## reaction Ir(C2H4)2(acac)* → Ir(CH3C(O)CC(CH3)O)(C2H4)2* + H* on Ir(211) precovered with 5.5 H per nm², 1.82 nm² cell, acac: acetylacetonate
harmonic transition-state theory on rev-vdW-DF2 results
remark: this method missed its lab check on clean surfaces' barriers; may be too fast, as any rise to the separated fragments isn't counted
base-10 logarithm of the forward reaction rate constant in s⁻¹ at 200 °C: 3.8
base-10 logarithm of the forward reaction rate constant in s⁻¹ at 300 °C: 5.5
base-10 logarithm of the forward reaction rate constant in s⁻¹ at 400 °C: 6.8
log₁₀ of the reaction probability per gas-surface collision at 300 °C, without blocking by the layer: 0.0

## PbTiO₃ perovskite, (111)-oriented film, biaxial strain 0%, space group Cm (No. 8), pc axes with a ≤ b ≤ c
PBEsol on r²SCAN+rVV10 geometries results
remark: not checked against measurements
a-axis Born effective charge averaged over the Pb atoms: 3.76 e
mean Born charge of lead in the b direction: 3.76 e
average dynamical effective charge of lead in the c direction: 3.50 e
a-axis Born effective charge averaged over the Ti atoms: 6.25 e
mean Born charge of titanium in the b direction: 6.25 e
average dynamical effective charge of titanium in the c direction: 5.57 e

## 4H-silicon carbide, Si-site Ir (Ir_Si), 4H polytype, charge 0, spin 1/2, on the hexagonal site of Si, about Cs symmetry, nucleus: Ir with 4 C at 1.99 to 2.05 Å, part of the defect and with the most spin
HSE06 hybrid DFT results
remark: transition-metal guests' couplings missed their lab check; much of the isotropic part may be the PAW potential's error; the PAW potential made test molecules' isotropic parts too large; the orbital term is left out, and may be large; the isotropic part lacks core polarization; in a test radical the isotropic part was over 25% off the all-electron value
smallest-magnitude principal value of the ¹⁹³Ir hyperfine tensor: 21.4 MHz
¹⁹³Ir A-tensor principal component (middle by magnitude): -56.9 MHz
principal ¹⁹³Ir hyperfine coupling constant (largest in magnitude): -67.4 MHz

## Si0.5Ge0.5(100)-(2×1), with one Cl on each dimer atom, N atom (bonded to 2 C, and to Ge of the surface) of intact adsorbed pyridine, coverage 0.82 per nm²
PBEsol ΔSCF on r²SCAN+rVV10 geometries results
remark: not checked against measurements; one random arrangement of the alloy; a bond of the surface opens; less sure, as electrons probably drifted into a level that the hole pulls down
N 1s binding energy shift referenced to N bonded to 2 C in gaseous C5H5N: 1.52 eV

## RuH(PF₃)₂ adsorbed on the Al/Ru-terminated RuAl(110) surface
rev-vdW-DF2 results
remark: some starts fell apart, so it may be short-lived
d(Ru_ads–Al_surf), shortest: 2.41 angstrom
shortest adsorbate-surface Ru-Ru bond length: 2.69 angstrom
d(P_ads–Ru_surf), shortest: 2.16 angstrom
d(H_ads–Ru_surf), shortest: 1.89 angstrom
largest Ru-P bond length inside the adsorbate: 2.81 angstrom
largest F-P bond length inside the adsorbate: 1.65 angstrom

## diamond cubic silicon, Sn–Se defect pair (Sn_Si–Se_Si), global-minimum configuration found for each charge state
HSE06 hybrid DFT results
ΔEf (q = 0) at a hydrostatic volume change ΔV/V0 = -1.5%: 135 meV
ΔEf (q = 0) at a hydrostatic volume change ΔV/V0 = +1.5%: -135 meV
strain-induced change in formation energy of the defect in charge state 0, most favourable orientation, (001) biaxial strain of -2%: 164 meV
strain-induced change in formation energy of the defect in charge state 0, most favourable orientation, (001) biaxial strain of +2%: -293 meV
ΔE_form (-1% strain, uniaxial stress ∥ [110], q = 0, most stable orientation): 28 meV
ΔE_form (+1% strain, uniaxial stress ∥ [110], q = 0, most stable orientation): -87 meV

## wurtzite ZnO with Mn replacing Zn at the 180° domain wall on (21-30), IDB* inversion domain boundary, kinks every 2½ unit cells, wall step by motion of these kinks, defect charge 0, 1 defect per 89 Å² of wall
r²SCAN+rVV10 results
remark: not checked against measurements
ΔE‡ of the domain-wall step through the defect, easier direction: 0.462 eV
energy barrier for the domain wall to step through the defect in the harder direction: 0.463 eV
overall barrier to wall passage through the defect, lower-barrier direction: 0.514 eV
Ea for domain-wall motion past the defect (overall, hard direction): 0.531 eV
Eb of the pristine domain wall (same wall area): 0.491 eV

## surface reaction CH₃OH_ads → CH₃O_ads + H_ads on Mo(321) with 3.0 × 10¹⁴ cm⁻² of preadsorbed (CH₃)₃CN, in-plane cell area 1.67 nm²
harmonic transition-state theory on RPBE//rev-vdW-DF2 results
remark: the layer has a lower arrangement that the search missed; the search may have missed a lower arrangement of the layer
base-10 logarithm of the forward reaction rate constant in s⁻¹ at 200 °C: 10.7
base-10 logarithm of the forward reaction rate constant in s⁻¹ at 300 °C: 11.2
base-10 logarithm of the forward reaction rate constant in s⁻¹ at 400 °C: 11.6
log10 of the backward rate constant in site⁻¹ s⁻¹ at 300 °C and unit coverages: -3.4

## surface reaction Si₂Cl₆(a) → SiCl₂SiCl₃(a) + Cl(a) on the Si termination of Mo₃Si(110) in the presence of 8.9 preadsorbed Si atoms per nm², in-plane cell area 1.35 nm²
optB88-vdW//rev-vdW-DF2 results
remark: the same calculation in rev-vdW-DF2 missed its lab check on clean surfaces' barriers; the saddle is mainly another motion than the bond's breaking; it binds differently on the clean surface; the clean surface's value is doubtful
coverage-induced shift of the transition-state energy from its clean-surface value, both relative to the gas phase: 0.45 eV

## (2×2)-O/Ru(0001) (0.25 ML, hcp hollow), C atom (bonded to O and 2 C; one of 2 alike) of intact adsorbed 2,2,6,6-tetramethyl-3,5-heptanedione (enol), adsorbed at an areal density of 0.57/nm²
PBEsol ΔSCF on r²SCAN+rVV10 geometries results
remark: not checked against measurements
core-level C 1s binding-energy shift (relative to C bonded to O and 2 C in gaseous Hthd, a mean over 2 such atoms, after adding the adsorbate-free surface's work function): -1.32 eV

## clean Rh(111), Cl atom (in Cl4W; bonded to W, and to Rh of the surface; one of 3 alike) of the adsorbed product of the step WCl5 → WCl4* + Cl*, adsorbed at an areal density of 1.01/nm²
RPBE ΔSCF on r²SCAN+rVV10 geometries results
remark: its lab check passed, but had no case like this; the product may have lower forms
Cl 2p3/2 core-level binding energy relative to EF (calibrated against one experimental peak): 198.71 eV

## H-terminated diamond(100)-(2×1), one H per dimer atom, after adsorption of 2.0 HCl per nm², removal of one surface atom as CH2(g), surface area of 1.01 nm² per cell
RPBE//r²SCAN+rVV10 results
remark: not checked against measurements; a rebuilt layer, which a real surface needn't reach; an upper bound
ΔE_removal at the most favorable site found, with any ligands drawn from the surface: 5.07 eV

## wurtzite aluminum nitride, Li–Ga defect pair (Li_Al–Ga_Al), charge 0, spin 1, about Cs symmetry, nucleus: N with 2 Al at 1.89 Å, 1 Ga at 1.93 Å and 1 Li at 2.27 Å, 3.46 Å from the atom with the most spin
PBEsol on HSE06 geometries results
isotropic hyperfine parameter A_iso of ¹⁴N: 7.06 MHz
dipolar hyperfine coupling T of ¹⁴N (A∥ = A_iso + 2T): 12.2 MHz
¹⁴N nuclear quadrupole coupling constant: 3.28 MHz
spin density integrated over the atom's Voronoi cell: 0.542 electrons

## fluorinated bixbyite In₂O₃(111) with 3.4 F/nm², ligand transfer F* + Si(CH3)3(NMe2) → NMe2* + SiF(CH3)3, which hands NMe2 to a top In atom (originally bonded to 3 O and 3 F), surface area of 1.78 nm² per cell
r²SCAN+rVV10 results
remark: not checked against measurements; the reagent may bind far more strongly at the surface's O
energy of adsorption before the reaction step (negative if bound): -1.06 eV

## aluminum-doped TiO₂ anatase (2 Al in place of titanium and 1 vacant oxygen site in 32 formula units), lowest-energy config. found, stress = 0, SG C2/m, ideal anatase axes, a ≤ b
DFT-LDA results
remark: the same calculation in r2SCAN+rVV10 missed its lab check
frequency of the soft mode polarized along a: 248 cm⁻¹
polar soft-mode frequency ωSM along b: 238 cm⁻¹
c-axis soft-mode frequency: 349 cm⁻¹
ratio of the soft-mode dielectric strength to the ionic permittivity along a: 0.15
relative weight of the soft mode in the phonon part of the permittivity (E ∥ b): 0.13
soft-mode share of the c-axis lattice permittivity: 0.42

## Al₂O₃ layer on the (0001) surface of GaN, Ga atom (bonded to 3 N at 1.91 to 1.93 Å and 1 O at 1.99 Å; 3.9 Å from the defect's centre; 0.9 Å into the GaN from the interface at the Ga face (0001) of GaN) at an O vacancy with added H (charge +3; 2.7 Å into the amorphous Al2O3 from the interface at the Ga face (0001) of GaN) in a stack
r²SCAN ΔSCF on HSE06 geometries results
remark: atoms' shifts narrowly missed their lab check; one small model of the interface; the glass has partly ordered; includes a wider rearrangement of the stack; atoms move off their sites; the passivant doesn't stay bonded at the defect
ΔEB(Ga 2p) relative to the same atom in the defect-free system: 1.18 eV